Computed values

- underdense amorphous InGaZnO4 of density 5.24 g/cm³, In atom (bonded to 6 O at 2.09 to 2.41 Å), defect-free, melt-quenched sample 7: r²SCAN with semicore states (remark: such values missed their lab check, which had only other elements; a learned potential made the glass) nuclear quadrupole interaction constant C_Q(¹¹⁵In) -235 MHz